First-principles data

With r2SCAN+rVV10, we obtain for a ScPt(110) [Pm-3m]/AlGaN2(010) [Pmc21] [wurtzite (10-10)] stack (remark: this method failed a lab check: work of separation) a work of separation of 2.17 J/m².

With r2SCAN+rVV10, we obtain for a Fe(110) [Im-3m]/Te(10-10) [P3121] stack, fit 2 (remark: this method failed a lab check: work of separation) a work of separation of 2.18 J/m².

Calculations on a WSe2(0001) [P63/mmc]/BeSe(110) [F-43m] stack with r2SCAN+rVV10 yield a work of separation of 0.232 J/m², a shortest distance across of 3.49 Å and an interface dipole of 0.0352 eV.

Calculations on a Rb2PtC2(10-10) [P-3m1]/KF(100) [Fm-3m] stack with r2SCAN+rVV10 yield a work of separation of 0.237 J/m², a shortest distance across of 2.83 Å and an interface dipole of -0.333 eV.

With r2SCAN+rVV10, we obtain for a TaAs(101) [I41md]/SrGa4(101) [I4/mmm] stack a work of separation of 2.17 J/m², a shortest distance across of 2.40 Å and a contact potential of 0.552 eV.

With r2SCAN+rVV10, we obtain for the interface between Ir(111) and LaAlO3(10−10) (remark: this method failed a lab check: a work of adhesion's change between two substrates) a work of separation of 1.13 J/m², a work of adhesion (at most twice the metal's surface energy) of 1.13 J/m² and a contact angle of 128 degrees.

With r2SCAN+rVV10, we obtain for a VN(100) [Fm-3m]/TiC(100) [Fm-3m] stack a work of separation of 1.31 J/m², a shortest distance across of 1.90 Å and a contact potential of -0.854 eV.

With r2SCAN+rVV10, we obtain for a NbN(100) [Fm-3m]/Lu2Si2O7(110) [C2/m] stack (remark: this method failed a lab check: work of separation) a work of separation of 1.25 J/m².